Computed values

1. trigonal ordered Sn0.75Si0.25(11-20) surface [P3m1, #156], slab thickness 8.8 Å, H-passivated: GGA-PBEsol ionization energy 4.7 eV
2. hexagonal Hf3CN2(10-10) surface [P6_322, #182], film thickness 14.2 Å: GGA-PBE density of states within about 0.2 eV of the Fermi level 0.415 states/eV per atom
3. orthorhombic NiGe [Pnma], (010) surface, 5.1 Å film: DFT-LDA mean distance to the nearest neighbour 2.283 Å, distance between the film's outermost nuclei 3.296 Å, shortest distance between two atoms 2.280 Å
4. α-gallium oxide(0001) surface [R-3c, #167], film thickness 4.5 Å: HSE06@PBE computed band gap 4.1 eV; vs measured: bulk Ga2O3 (α, corundum, R-3c): band gap = 5.1 eV